Simulation summary

tantalum niobium vanadium sulfide TaNb2VS10 in Pm | r2SCAN+D3(BJ) (remark: doubtful: the cell and its end members may not have kept one structure) | enthalpy of mixing ΔH_mix from the Pm end members Nb3VS10 and Ta3VS10 0.220 meV/atom